## chalcopyrite BCuSe<sub>2</sub> [I-42d, no. 122], Pt<sub>Cu</sub> defect, sublattice concentration 1/10
r²SCAN+rVV10 results
remark: doubtful: it includes the strain energy of another functional's geometry
energy of substitution: 1.47 eV

## AlAsGaN [P222<sub>1</sub>, no. 17], Sb<sub>As</sub> defect, sublattice concentration 1/8
r²SCAN+SOC results
energy of substitution: 1.74 eV

## Nb3Ni5Sb5 [C2], Ti substituting for Nb (site 1 of 2), 1 in 6
GAM results
energy of substitution: -0.36 eV

## zircon-type gadolinium vanadate, Hf<sub>Gd</sub> defect, sublattice concentration 1/6
DFT (r2SCAN) results
energy of substitution: 1.61 eV

## NbRu2Al [Fm-3m], Cd substituting for Ru, 1 in 16
N12 results
energy of substitution: 2.94 eV

## B<sub>4</sub>BaPt<sub>4</sub> [I4/m, no. 87], Ga<sub>B</sub> defect, sublattice concentration 1/12
DFT (PBEsol) results
energy of substitution: 0.29 eV

## Ta2Se [P4/nmm], Fe substituting for Ta (14-fold site), 1 in 16
rVV10 results
energy of substitution: 1.00 eV

## BaMgGa [P4/nmm], Sn substituting for Ga, 1 in 8
DFT (r2SCAN) results
energy of substitution: -0.86 eV

## Ag<sub>4</sub>Al<sub>7</sub> [P1, no. 1], Mg<sub>Ag</sub> defect (site 2 of 4), sublattice concentration 1/12
hybrid DFT (HSE06) results
energy of substitution: -0.10 eV

## CuHf<sub>3</sub> [P4/mmm, no. 123], Ni<sub>Cu</sub> defect, sublattice concentration 1/8
hybrid DFT (HSE06) results
energy of substitution: -0.38 eV

## Cu<sub>4</sub>NiS<sub>7</sub>Si<sub>2</sub> [P1, no. 1], Ga<sub>Si</sub> defect, sublattice concentration 1/4
DFT (r2SCAN) results
remark: doubtful: it includes the strain energy of another functional's geometry
energy of substitution: -0.11 eV

## Al<sub>2</sub>As<sub>6</sub>Ga<sub>3</sub>In [C2, no. 5], Tl<sub>Ga</sub> defect (site 1 of 2), sublattice concentration 1/12
DFT (r2SCAN) results
energy of substitution: 1.15 eV

## GeSi<sub>4</sub>Sn [P-3m1, no. 164], In<sub>Sn</sub> defect, sublattice concentration 1/6
MACE-MPA-0 (machine-learned potential) results
energy of substitution: 0.26 eV

## YNiP [P63/mmc], Fe substituting for Ni, 1 in 12
MACE-MPA-0 (machine-learned potential) results
energy of substitution: 0.99 eV

## Ir<sub>7</sub>Rh<sub>3</sub> [P-1, no. 2], Pt<sub>Rh</sub> defect (next to 12 Ir), sublattice concentration 1/9
hybrid DFT (HSE06) results
energy of substitution: 0.44 eV

## Se<sub>8</sub>TaTiZr<sub>2</sub> [C2/m, no. 12], Br<sub>Se</sub> defect (site 1 of 4), sublattice concentration 1/16
HSE06+D3(BJ) results
energy of substitution: -0.38 eV

## D022 tantalum trialuminide, Pd<sub>Al</sub> defect (site 2 of 2), sublattice concentration 1/27
DFT (PBEsol) results
remark: doubtful
energy of substitution: -0.51 eV

## Ag<sub>2</sub>Mg<sub>4</sub>Pd [R-3m, no. 166], Cd<sub>Ag</sub> defect, sublattice concentration 1/8
hybrid DFT (HSE06) results
energy of substitution: 0.20 eV

## AlAs<sub>4</sub>In<sub>7</sub>P<sub>4</sub> [Cm, no. 8], Se<sub>P</sub> defect (site 2 of 4), sublattice concentration 1/12
vdW-DF3-opt1 results
remark: doubtful: it includes the strain energy of another functional's geometry
energy of substitution: -0.11 eV

## C<sub>6</sub>Cr<sub>23</sub> [Fm-3m, no. 225], Au<sub>Cr</sub> defect (4-fold site), sublattice concentration 1/23
PET-OMat-S (machine-learned potential) results
energy of substitution: 1.49 eV

## TaSe<sub>3</sub> (tantalum triselenide) [P2<sub>1</sub>/m, no. 11], Pd<sub>Ta</sub> defect (site 2 of 2), sublattice concentration 1/8
MACE-MPA-0 (machine-learned potential) results
remark: doubtful: it includes the strain energy of another functional's geometry
energy of substitution: 2.67 eV

## BaS<sub>3</sub>Sr<sub>2</sub> [Immm, no. 71], Lu<sub>Sr</sub> defect, sublattice concentration 1/10
DFT (LDA) results
remark: doubtful: it includes the strain energy of another functional's geometry
energy of substitution: 0.73 eV

## Al<sub>4</sub>MgY [P-3m1, no. 164], Au<sub>Mg</sub> defect, sublattice concentration 1/6
r²SCAN+SOC results
energy of substitution: -0.18 eV

## MoSe<sub>2</sub>TaTe<sub>2</sub> [P3m1, no. 156], As<sub>Te</sub> defect (site 1 of 4), sublattice concentration 1/12
SevenNet-l3i5 (machine-learned potential) results
remark: doubtful: it includes the strain energy of another functional's geometry
energy of substitution: 0.17 eV

## Ge<sub>4</sub>Pd<sub>3</sub>RhY<sub>2</sub> [C222, no. 21], Ni<sub>Pd</sub> defect (4-fold site), sublattice concentration 1/9
hybrid DFT (HSE06) results
energy of substitution: 0.60 eV

## Cd<sub>3</sub>S<sub>2</sub>Se<sub>2</sub>Zn [Cmm2, no. 35], Sb<sub>Se</sub> defect, sublattice concentration 1/8
AM05 results
remark: doubtful: it includes the strain energy of another functional's geometry
energy of substitution: 2.41 eV

## CGe<sub>3</sub>Si<sub>8</sub> [P3m1, no. 156], As<sub>Si</sub> defect (site 5 of 8), sublattice concentration 1/32
r²SCAN+SOC results
remark: doubtful: it includes the strain energy of another functional's geometry
energy of substitution: 0.08 eV

## Al<sub>2</sub>CdTe<sub>4</sub> [P-42m, no. 111], Zn<sub>Al</sub> defect, sublattice concentration 1/8
vdW-DF3-opt1 results
energy of substitution: 0.95 eV

## Pt<sub>3</sub>Se<sub>4</sub> [I4<sub>1</sub>/amd, no. 141], Ni<sub>Pt</sub> defect (6-fold site), sublattice concentration 1/12
hybrid DFT (HSE06) results
energy of substitution: 0.30 eV

## AgAs<sub>3</sub>Sn<sub>2</sub> [Cc, no. 9], In<sub>Sn</sub> defect (site 2 of 2), sublattice concentration 1/12
hybrid DFT (HSE06) results
energy of substitution: -0.04 eV

## In<sub>3</sub>Ni<sub>2</sub> [P-3m1, no. 164], Bi<sub>In</sub> defect (11-fold site), sublattice concentration 1/18
MACE-MPA-0 (machine-learned potential) results
energy of substitution: 0.66 eV

## GaIn<sub>5</sub>N<sub>6</sub> [P2, no. 3], Zn<sub>In</sub> defect (site 2 of 3), sublattice concentration 1/10
hybrid DFT (HSE06) results
remark: doubtful: it includes the strain energy of another functional's geometry
energy of substitution: 1.86 eV